BaSrCdAs2 (barium strontium cadmium arsenide) [Cmc21, orthorhombic], biaxially strained by -3% in the (001) plane by TASK -> calculated energy gap 1.60 eV
AgTlS [P4/nmm] by rev-vdW-DF2 -> calculated energy gap 0.42 eV
BiGaSe3 [R3m] by r2SCANh -> calculated energy gap 0.80 eV
SbTeS2 [P1, triclinic], constrained to the AsTeS2 lattice by HSE06+D3(BJ) -> calculated energy gap 1.02 eV
NaCuCdS2 (sodium copper cadmium sulfide) [P3m1, trigonal] by r2SCAN -> calculated energy gap 0.47 eV
ordered Si0.5Sn0.5 [Cm, monoclinic] by r2SCAN+SOC -> calculated energy gap 0.00 eV
MgBi4O8 (magnesium bismuth oxide) [P-1, triclinic], biaxially strained by +2% in the (001) plane by MS1 -> calculated energy gap 1.13 eV
Hf-Ta-Nb-Ir compound HfTaNbIr [F-43m, cubic] by OFR2 -> calculated energy gap 0.00 eV
Ga3AlAs2Bi2 [Pmm2] by r2SCAN -> calculated energy gap 0.00 eV
Ba3Sn2O7 (barium tin oxide) [Cmmm, orthorhombic], biaxially strained by -1% in the (001) plane by HSE06 -> calculated energy gap 3.50 eV
BaCa4Cd [P4/mmm] by MS-B86bl -> calculated energy gap 0.00 eV
ZrAuBr6 (zirconium gold bromide) [P-1, triclinic] by rVV10 -> calculated energy gap 0.00 eV